AlAsSiS (#156) by sX-LDA -> calculated band gap 1.36 eV
Sc3Pd2Hg (P4/mmm) by PET-OMat-S (machine-learned potential) -> elastic constant C44 40.83 GPa, Poisson's ratio (Hill average) 0.365, longitudinal speed of sound in a polycrystal 4.126 km/s, transverse speed of sound in a polycrystal 1.900 km/s, elastic Debye temperature 237.0 K
Au₂SrSe₂ (#15) by LDA (remark: doubtful: it includes the strain energy of another functional's geometry) -> formation energy -0.71 eV/atom
CClN (Imm2) by AFQMC -> cohesive energy 4.223 eV/atom
Sn5Pb4Si3 (P3m1), at 0.5 GPa by r²SCAN -> change in volume -1.141 %
Nb₂Ta₃CN₄ (#156) by PET-OMat-S (machine-learned potential) -> bulk modulus 321 GPa
AlAg₂ (#65) by rMS-RPBEl -> density of states within about 0.2 eV of the Fermi level 0.255 states/eV per atom
PbSrAsSbO6 (F-43m) by PBEsol (remark: without LO-TO splitting) -> highest zone-center phonon frequency 571 cm-1
Pb5Si8C (R3m), on the lattice of Sn5Si8C by PBEsol -> density of states within about 0.4 eV of the Fermi level 0.356 states/eV per atom
NiCu₃Zr₁₂ (#139) by r²SCAN -> density 6.944 g/cm³, mean distance to the nearest neighbour 2.908 Å, lattice constant a 6.390 Å, lattice constant c 15.74 Å, mean distance from the Zr site to its 12 nearest neighbours 3.105 Å
Cu2PtNiAl4 (Pmmm) by PBEsol -> volume 13.0 Å³/atom
ditantalum silicide (#140), uniaxially strained by +1.6% along [110] by r2SCAN+SOC -> density of states within about 0.2 eV of the Fermi level 0.411 states/eV per atom, energy relative to the unstrained cell 4.314 meV/atom, uniaxial stress, positive in tension 5.372 GPa
VNbNa₂S₄ (#187) by WC (remark: doubtful: it includes the strain energy of another functional's geometry) -> formation energy -1.22 eV/atom
Cr₂Ti₂C₃N (#166) by r2SCAN+rVV10 -> density of states within about 0.2 eV of the Fermi level 0.437 states/eV per atom
KAs₄N₃O₆ (#191) by rev-vdW-DF2 -> median energy of the optical transitions 6.796 eV
Al4N3P (Amm2) by PET-OMat-S (machine-learned potential) -> formation energy -0.96 eV/atom
AuLaCaSSe₂ (#63), under 6 GPa by r²SCAN -> hole mass (harmonic mean over directions) 0.788 m_e
cyclohexaselenium (elemental selenium), under 4.5 GPa by LDA (remark: doubtful) -> mean electron effective mass 0.29 m_e
Bi₂Ba₄S (#139) by PBEsol -> calculated smallest direct gap 0.494 eV
Ag₆Rh (#139) by PBEsol -> net magnetic moment 0.05 μB/atom
dicobalt carbide (#58) by SCAN -> density of states within about 0.2 eV of the Fermi level 0.888 states/eV per atom
Cu₂Te₃ (#166) by r2SCAN+D3(BJ) -> density of states within about 0.2 eV of the Fermi level 0.553 states/eV per atom
BaAl2SnO6 (R-3) by PBEsol -> formation energy -2.69 eV/atom
SrAu2F12 (P-4m2) by N12-SX -> calculated band gap 4.15 eV